| formula | case | method | remark | E$_{TS}$ relative to the separated reactants [eV] | E$_a$ from the adsorbed state [eV] | adsorbed-product state energy with respect to the isolated reactants [eV] | reaction energy between isolated reactants and isolated products [eV] |
|---|---|---|---|---|---|---|---|
| dried amorphous SiO2, with strained, exposed Si and 1.4 free OH per nm² | reaction [C2H6N]* + MoO2Cl2 → Cl* + [C2H6N]MoO2Cl at a full inhibitor layer of (dimethylamino)trimethylsilane (bound by SiMe3(NMe2) → SiC3H9* + C2H6N*; 0.7 per nm²), 1.45 nm² cell | HSE06-D3(BJ)//r2SCAN+rVV10 | not checked against measurements; one patch of a glass that a learned potential made; the slab has a lower form | 1.08 | 2.10 | -0.87 | 0.04 |